First-principles data

formula & system & functional & remark & Arrhenius activation energy at 400 °C, relative to the adsorbed state [eV] & log10 of the surface reaction rate constant relative to the adsorbed state, k in s⁻¹, T = 400 °C & log k_b (base 10, backward reaction, s⁻¹) at 400 °C & log10 of the reactive uptake coefficient at 400 °C \\
\hline
α-cristobalite SiO2(101) with 4.9 single silanols per nm² & reaction O-H* + MoO2Cl2 → O-MoO2Cl* + HCl at a full inhibitor layer of (dimethylamino)trimethylsilane (bound by SiMe3(NMe2) + H* → SiC3H9* + C2H7N; 2.5 per nm²), 1.63 nm² cell, gas at 10 Pa & transition-state theory on ωB97M-V//r²SCAN+rVV10 & not checked against measurements; with estimated vibrations & 0.89 & 3.9 & 8.4 & -10.5 \\